ωB97M-V//ωB97X-D3(BJ) run on the gas-phase dissociative electron attachment e⁻ + ScH(iPr)2 → Sc(iPr)2 + H⁻ (remark: not checked against measurements) finished: thermodynamic energy threshold E_thr at 0 K = 2.57 eV
r2SCAN-D4//ωB97X-D3(BJ) run on gas-phase ion-pair formation e⁻ + Fe(dmbd)(CO)3 → Fe(CO)3⁻ + dmbd⁺ + e⁻, dmbd: 2,3-dimethylbutadiene (remark: not checked against measurements; the double hybrid and the other functionals disagree; a ground state's spin is unsure) finished: thermodynamic energy threshold E_thr at 0 K = 9.02 eV
PBE0-D3(BJ)//ωB97X-D3(BJ) run on the gas-phase dissociative ionization e⁻ + PtHMe(cod) → PtHMe⁺ + cod + 2 e⁻, cod: 1,5-cyclooctadiene (remark: not checked against measurements) finished: thermodynamic energy threshold E_thr at 0 K = 11.33 eV
B2GP-PLYP-D3(BJ)//ωB97X-D3(BJ) run on gas-phase ion-pair formation e⁻ + CoCp(SMe2) → Co(SMe2)⁺ + Cp⁻ + e⁻ (remark: not checked against measurements) finished: thermodynamic energy threshold E_thr at 0 K = 7.62 eV
r2SCAN-D4//ωB97X-D3(BJ) run on gas-phase dissociative ionization e⁻ + VEt3(OH) → VEt2(OH)⁺ (rearranged) + C2H5 + 2 e⁻ (remark: not checked against measurements) finished: thermodynamic energy threshold E_thr at 0 K = 8.26 eV
CCSD(T)//ωB97X-D3(BJ) run on gas-phase ion-pair formation e⁻ + Rh(CO)(PMe3) → Rh(CO)⁻ + PMe3⁺ + e⁻ (remark: not checked against measurements) finished: thermodynamic energy threshold E_thr at 0 K = 8.29 eV
PBE0-D3(BJ)//ωB97X-D3(BJ) run on gas-phase dissociative ionization e⁻ + ZnCl(NMe2) → ZnCl + NMe2⁺ (rearranged) + 2 e⁻ (remark: not checked against measurements) finished: thermodynamic energy threshold E_thr at 0 K = 8.56 eV
PBE0-D3(BJ)//ωB97X-D3(BJ) run on gas-phase dissociative electron attachment e⁻ + MnCp(CO)(NH3) → Mn(CO)(NH3)⁻ + Cp (remark: not checked against measurements; a ground state's spin is unsure) finished: thermodynamic energy threshold E_thr at 0 K = 2.93 eV
CCSD(T)//ωB97X-D3(BJ) run on gas-phase dissociative ionization e⁻ + Nb(NtBu)Br → Nb(NtBu)⁺ + Br + 2 e⁻ (remark: not checked against measurements; some of this molecule's thresholds have a large triples correction) finished: thermodynamic energy threshold E_thr at 0 K = 10.60 eV
CCSD(T)//ωB97X-D3(BJ) run on gas-phase dissociative electron attachment e⁻ + SiEt3Cl → SiEt3⁻ + Cl (remark: not checked against measurements) finished: thermodynamic energy threshold E_thr at 0 K = 4.01 eV
B2GP-PLYP-D3(BJ)//ωB97X-D3(BJ) run on SbH(NiPr2)⁺ + H + 2e⁻ channel in electron ionization of gaseous SbH2(NiPr2) (remark: not checked against measurements) finished: thermodynamic energy threshold E_thr at 0 K = 8.83 eV
B2GP-PLYP-D3(BJ)//ωB97X-D3(BJ) run on gas-phase dissociative electron attachment e⁻ + MgPh2 → MgPh⁻ + Ph (remark: not checked against measurements) finished: thermodynamic energy threshold E_thr at 0 K = 2.03 eV
CCSD(T)//ωB97X-D3(BJ) run on the gas-phase dissociative electron attachment e⁻ + Pt(CO)2(NCMe) → Pt(CO)(NCMe)⁻ (rearranged) + CO, NCMe: acetonitrile (remark: not checked against measurements) finished: thermodynamic energy threshold E_thr at 0 K = 0.04 eV
r2SCAN-D4//ωB97X-D3(BJ) run on gas-phase dissociative electron attachment e⁻ + YCl2(OtBu) → YCl(OtBu)⁻ + Cl (remark: not checked against measurements) finished: thermodynamic energy threshold E_thr at 0 K = 4.38 eV
CCSD(T)//ωB97X-D3(BJ) run on the gas-phase ion-pair formation e⁻ + YCl3(NCMe) → YCl2(NCMe)⁺ + Cl⁻ + e⁻, NCMe: acetonitrile (remark: not checked against measurements) finished: thermodynamic energy threshold E_thr at 0 K = 7.40 eV
ωB97M-V//ωB97X-D3(BJ) run on the gas-phase dissociative ionization e⁻ + Ga(NH2)(NHtBu)2 → Ga(NHtBu)2⁺ + NH2 + 2 e⁻ (remark: not checked against measurements) finished: thermodynamic energy threshold E_thr at 0 K = 9.57 eV
ωB97M-V//ωB97X-D3(BJ) run on the gas-phase dissociative electron attachment e⁻ + SeH(NHtBu) → Se(NHtBu) + H⁻ (remark: not checked against measurements) finished: thermodynamic energy threshold E_thr at 0 K = 1.95 eV
ωB97M-V//ωB97X-D3(BJ) run on gas-phase dissociative electron attachment e⁻ + Ti(tBu)(OMe)3 → Ti(tBu)(OMe)2⁻ (rearranged) + OCH3 (remark: not checked against measurements; a ground state's spin is unsure) finished: thermodynamic energy threshold E_thr at 0 K = 4.03 eV
r2SCAN-D4//ωB97X-D3(BJ) run on gas-phase dissociative electron attachment e⁻ + Mn(EtCp)(OH) → Mn(OH)⁻ + EtCp (remark: not checked against measurements) finished: thermodynamic energy threshold E_thr at 0 K = 2.26 eV
ωB97M-V//ωB97X-D3(BJ) run on gas-phase ion-pair formation e⁻ + YPhCl2 → YPhCl⁺ + Cl⁻ + e⁻ (remark: not checked against measurements) finished: thermodynamic energy threshold E_thr at 0 K = 7.59 eV
r2SCAN-D4//ωB97X-D3(BJ) run on gas-phase dissociative ionization e⁻ + Co(MeCp)(C4H6) → Co(MeCp)⁺ + 1,3-C4H6 + 2 e⁻, ligand: butadiene (remark: not checked against measurements; the double hybrid and the other functionals disagree) finished: thermodynamic energy threshold E_thr at 0 K = 9.76 eV
B2GP-PLYP-D3(BJ)//ωB97X-D3(BJ) run on gas-phase dissociative ionization e⁻ + Ti(OMe)3(OSiMe3) → Ti(OMe)3⁺ + OSiMe3 + 2 e⁻ (remark: not checked against measurements) finished: thermodynamic energy threshold E_thr at 0 K = 11.46 eV
CCSD(T)//ωB97X-D3(BJ) run on gas-phase dissociative ionization e⁻ + CoCp(OH2) → Co(OH2) + Cp⁺ + 2 e⁻ (remark: not checked against measurements; a large triples correction) finished: thermodynamic energy threshold E_thr at 0 K = 12.09 eV
ωB97M-V//ωB97X-D3(BJ) run on gas-phase ion-pair formation e⁻ + CrCp(NH2) → Cr(NH2)⁺ + Cp⁻ + e⁻ (remark: not checked against measurements) finished: thermodynamic energy threshold E_thr at 0 K = 8.65 eV
CCSD(T)//ωB97X-D3(BJ) run on gas-phase dissociative ionization e⁻ + 4-MeOC6H4NH2 → C6H6N (SMILES Nc1cc[c]cc1) + OCH3⁺ (rearranged) + 2 e⁻, parent molecule: 4-methoxyaniline finished: thermodynamic energy threshold E_thr at 0 K = 11.46 eV
PBE0-D3(BJ)//ωB97X-D3(BJ) run on the gas-phase ion-pair formation e⁻ + SiH2(SMe) → SiH2⁻ + SMe⁺ (rearranged) + e⁻ (remark: not checked against measurements) finished: thermodynamic energy threshold E_thr at 0 K = 9.68 eV
ωB97M-V//ωB97X-D3(BJ) run on gas-phase dissociative electron attachment e⁻ + WCl5(NHtBu) → WCl4(NHtBu) + Cl⁻ (remark: not checked against measurements; far from the other functionals) finished: thermodynamic energy threshold E_thr at 0 K = -1.82 eV
B2GP-PLYP-D3(BJ)//ωB97X-D3(BJ) run on gas-phase dissociative ionization e⁻ + TiCl(NMe2)2 → TiCl(NMe2) + NMe2⁺ (rearranged) + 2 e⁻ (remark: not checked against measurements) finished: thermodynamic energy threshold E_thr at 0 K = 9.36 eV
B2GP-PLYP-D3(BJ)//ωB97X-D3(BJ) run on the gas-phase ion-pair formation e⁻ + ScCl3(thf) → ScCl2(thf)⁺ + Cl⁻ + e⁻, thf: tetrahydrofuran (remark: not checked against measurements) finished: thermodynamic energy threshold E_thr at 0 K = 7.58 eV
CCSD(T)//ωB97X-D3(BJ) run on the gas-phase ion-pair formation e⁻ + AlCl3(NMe3) → AlCl3⁻ + NMe3⁺ + e⁻ (remark: not checked against measurements) finished: thermodynamic energy threshold E_thr at 0 K = 8.41 eV
PBE0-D3(BJ)//ωB97X-D3(BJ) run on gas-phase dissociative ionization e⁻ + IrCp(vtms)(CO) → IrCp(vtms)⁺ + CO + 2 e⁻, vtms: vinyltrimethylsilane (remark: not checked against measurements) finished: thermodynamic energy threshold E_thr at 0 K = 8.59 eV
ωB97M-V//ωB97X-D3(BJ) run on gas-phase dissociative electron attachment e⁻ + AsMe2(OiPr) → AsMe2⁻ + OiPr (remark: not checked against measurements) finished: thermodynamic energy threshold E_thr at 0 K = 2.47 eV